* a free-standing (101) film of 12 cation layers cut from non-polar orthorhombic (Pbcn) HfO2, indexed on a 4.9 × 5.7 × 5.2 Å cell, bare: r2SCAN+rVV10 (remark: not checked against measurements; the k-mesh can miss a band edge) average bulk-based EA of the two surfaces 1.89 eV
* gas-phase protonolysis TS for Rh(CH$_{2}$CHCH$_{2}$)$_{3}$ + CH$_{3}$OH → Rh(CH$_{2}$CHCH$_{2}$)$_{2}$(CH$_{3}$O) + CH$_{3}$CHCH$_{2}$, S = 0 pathway: ωB97X-D3(BJ) H···C separation in the nascent bond 1.34 Å, BO_Mayer(H–C) of the forming bond 0.59
* α-quartz SiO$_{2}$ in P3$_{2}$21, no. 154, B$_{Si}$–N$_{O}$ complex, charge 0, spin 1, about C1 symmetry, nucleus: O with 1 B at 1.43 Å and 1 Si at 1.61 Å, 2.34 Å from the atom with the most spin: PBEsol on HSE06 geometries (remark: the ground state is unsure; HSE06, which gave the structure, may spread the hole too far) ¹⁷O A$_{iso}$ -11.8 MHz, ¹⁷O dipolar hyperfine coupling T (A∥ = a$_{iso}$ + 2T) -11.3 MHz, e²qQ/h for ¹⁷O -5.24 MHz, atomic spin population (Voronoi partitioning) 0.146 electrons
* CuAu-I ordered InGaAs2 in P-4m2, vacancy of As next to a vacancy of Ga, an ordered alloy, in its lowest form at each charge: DD-r2SCAN (remark: not checked against measurements) lowest principal value of the elastic dipole tensor for q = -2, E$_{F}$ = E$_{VBM}$ (positive = expansive) -19.6 eV, intermediate principal component of the defect elastic dipole in charge state -2, Fermi energy at the valence-band maximum, positive for a defect that expands the host -8.4 eV, maximum eigenvalue of the elastic dipole tensor P$_{ij}$ for q = -2 and E$_{F}$ = E$_{VBM}$ (positive = expansive) -5.3 eV
* bare Cu(111), reaction HfCp(NMe2)3 → Hf(C5H5)(NMe2)2* + NMe2* (HfCp(NMe2)3 = (cyclopentadienyl)tris(dimethylamido)hafnium) at a full inhibitor layer of methanethiol (bound by MeSH → CH3S* + ½ H2; 6.1 per nm²), less one molecule per cell,, 1.48 nm² cell, gas at 10 Pa: transition-state theory on r2SCAN+rVV10 (remark: not checked against measurements; an unconfirmed saddle; the inhibitors move aside, over an unknown barrier; with estimated vibrations) log₁₀ of the Arrhenius prefactor for the surface reaction starting from the adsorbed state, in s⁻¹, at 250 °C 9.8, log10 of the first-order rate constant for reaction of the adsorbed species, in s⁻¹, at 250 °C -6.3
* gas-phase dissociative electron attachment e⁻ + GaMe2(OH2) → GaMe2⁻ + H2O: B2GP-PLYP-D3(BJ)//ωB97X-D3(BJ) (remark: not checked against measurements) thermodynamic energy threshold E$_{thr}$ at 0 K -0.65 eV
* a Si dangling bond (backed by two N and one O) near the interface of Si4O5N2 on Si(001), 4.1 Å into the amorphous Si4O5N2 from interface 1, total charge 0, reaction: Si-H + H2O → Si-OH + H2: RPBE (remark: one path at one site in one model; an end point may not be fully relaxed; more than one step, with one saddle converged; no saddle lies above both ends; not checked against measurements) transition-state energy relative to the isolated neutral passivated site and gas-phase H$_{2}$O 0.42 eV
* the gas-phase reaction MoOCl4 + HF → MoOFCl3 + HCl: r2SCAN-D4//PBE0-D3(BJ) (remark: not checked against measurements) reaction enthalpy at 298 K -17.2 kJ mol⁻¹
* otherwise H-covered Si0.75Ge0.25(001)-2×1, strained to the lattice of Si (−1.0%), reaction Cl* + H* → HCl(g) (recombinative desorption) at the two atoms of one dimer (Si-Cl and Ge-H), 2.36 nm² cell: rev-vdW-DF2//r2SCAN+rVV10 (remark: not checked against measurements; one random arrangement of the alloy) net reaction energy to the desorbed, separated products 2.32 eV
* gas-phase reaction e + SeS → S⁺ + Se + 2e: ωB97M-V//ωB97X-D3(BJ) (remark: not checked against measurements) thermodynamic energy threshold E$_{thr}$ at 0 K 14.14 eV
* hydroxylated (0001) surface of α-Al$_{2}$O$_{3}$ with a bridging OH density of 15.3 nm⁻², C atom (in C6H16HfN2; bonded to 2 H, N and C; C-N 1.45 Å, C-C 1.53 Å) of the adsorbed product of the step O-H* + O-Hf(NEtMe)3* → (O)2Hf(NEtMe)2* + HNEtMe (earlier: Hf(NEtMe)4 binds at O-H and loses NEtMe as HNEtMe), adsorbate coverage of 0.73 per nm²: r2SCAN on r2SCAN+rVV10 geometries (remark: the product may have lower forms) ground-state Bader charge of C 0.44 e, C Bader charge (core-hole state, incl. hole charge) -0.72 e, Bader electron gain ΔN of the adsorbate in response to core ionization (overestimates the transferred charge) 0.15
* the reaction Ru(C2H5)Cp(CO)2* → Ru(C2H5)(CO)2* + (Cp)* on Ru(0001) precovered with 7.5 NH per nm², 1.59 nm² cell: harmonic transition-state theory on optB88-vdW//rev-vdW-DF2 (remark: the same calculation in rev-vdW-DF2 missed its lab check on clean surfaces' barriers; may be too fast, as any rise to the separated fragments isn't counted) log10 k$_{f}$(200 °C) in s⁻¹ -1.6, log10 k$_{f}$(300 °C) in s⁻¹ 1.3, log10 k$_{f}$(400 °C) in s⁻¹ 3.4, log10(reaction probability per collision from the gas) at 300 °C, site blocking by the layer ignored -2.7
* 4H-SiC, point defect P$_{Si}$, 4H polytype, charge +1, C3v symmetry, atom: the defect's P, with 4 C as neighbours: RPBE at r2SCAN's lattice highest local vibrational mode (LVM) frequency with only this atom allowed to move 513 1/cm
* a-InZnO (In:Zn = 1:3), O atom (bonded to 1 In and 3 Zn at 2.04 to 2.12 Å), quenched structure 3, no defects: r2SCAN with semicore states (remark: such values missed their lab check; a learned potential made the glass) ¹⁷O QCC (C_Q) -2.31 MHz
* aqueous half-reaction [Ru(H2PO4)(H2O)5]²⁺ + e⁻ ⇌ [Ru(H2PO4)(H2O)5]⁺, ligand, in any protonation state: phosphate: PBE0-D3(BJ)/SMD//B3LYP-D4 with no outer waters and a literature proton hydration energy (remark: the same calculation in ωB97M-V/SMD missed its lab check; the method's mean absolute error on like measurements is 0.38 V) standard redox potential (vs. SHE) 0.40 V
* pristine Si–Co–Si-terminated (111) surface of CoSi$_{2}$, removal of one surface atom as Co(g), surface area of 1.10 nm² per cell: RPBE//r2SCAN+rVV10 (remark: not checked against measurements; an upper bound) removal energy of the most easily removed site found, with surface species providing any ligands 5.77 eV
* aluminum adlayer on aluminum-terminated NiAl(100), in-plane cell area 1.0 nm²: RPBE//rev-vdW-DF2 (remark: not checked against measurements; lies above a mixture of thinner and denser layers in rev-vdW-DF2) mean formation energy per adsorbate at 10.0 per nm², against Al(s) -0.16 eV
* diamond cubic Si in Fd-3m, Au on Si's site next to a vacancy of Si, charge -1, atom: Au with 6 Si at 2.65 to 2.66 Å, part of the defect: PBEsol ΔSCF on r2SCAN geometries (remark: such values missed their lab check, which had only other elements; the reference defect: the ground state's spin is unsure; one k-point can split like atoms by about 0.3 eV; the frozen core may make Au's shifts too large; less sure, as charge may have moved towards the hole) Au 4f core-level binding energy shift relative to substitutional Au on the Si site in charge state -1 0.47 eV
* bare W(110), reaction [C4H10O3P]H* + MoOCl4 → [C4H10O3P]MoOCl3* + HCl at a full inhibitor layer of butylphosphonic acid (bound by BuPO3H2 → PC4H10O3* + ½ H2; 5.4 per nm²), 1.48 nm² cell: optB88-vdW//r2SCAN+rVV10 (remark: not checked against measurements; from a constrained structure, not a true saddle; its electronic state is in doubt) transition-state energy referenced to the reactants at infinite separation 1.11 eV
* zinc-blende GaAs in F-43m, interstitial N, charge +1, atom: As with 1 N at 1.90 Å and 3 Ga at 2.45 to 2.64 Å, 1.9 Å from the defect: PBEsol ΔSCF on r2SCAN geometries (remark: such values missed their lab check; one k-point can split like atoms by about 0.3 eV) As 3d binding energy shift with respect to the pristine bulk 0.91 eV
* gaseous GeCl3⁻, singlet, anion of: trichlorogermyl radical: ωB97X-D3(BJ) zero-point energy 0.085 eV
* gas-phase formation of SiCl$_{3}$NHC(CH$_{3}$)$_{3}$ and H$_{2}$ from SiHCl$_{3}$ and (CH$_{3}$)$_{3}$CNH$_{2}$ by protonolysis: transition-state theory with Eckart tunneling on ωB97M-V//ωB97X-D3(BJ) (remark: this method missed its lab check on rates) log10 per-collision reaction probability (HPL, 100 °C) -25.0, log10 per-collision reaction probability (HPL, 200 °C) -21.2, log10 per-collision reaction probability (HPL, 300 °C) -18.6, log10 per-collision reaction probability (HPL, 400 °C) -16.8
* layered Ruddlesden-Popper perovskite Ca$_{2}$HfO$_{4}$, stress-free, space group Pbca, the ideal Ruddlesden-Popper cell's axes a ≤ b, single domain at 0 K and fixed strain: PBEsol lowest principal static k-value 14.5, second-largest eigenvalue of the total (electronic + ionic) dielectric tensor 20.3, static relative permittivity ε$_{r}$ (maximum principal value) 21.5
* aluminum-doped tetragonal Hf$_{0.5}$Zr$_{0.5}$O$_{2}$ (space group P42/nmc) with Al on 6.25% of its cation sites and compensating vacancies on 1.56% of its O sites, coherent with the (001) plane of the polar phase at -3% biaxial strain, in its own most stable orientation, one SQS supercell (Hf$_{15}$Zr$_{15}$Al$_{2}$O$_{63}$): r2SCAN+rVV10 (remark: the tetragonal cell is distorted, and is tetragonal only on average) ECN(Al) 4.0, average bond distance of Al to its bonded neighbors 1.786 Å, ECN(Hf) 6.2, average bond distance of Hf to its bonded neighbors 2.100 Å, ECN(Zr) 6.5, average bond distance of Zr to its bonded neighbors 2.128 Å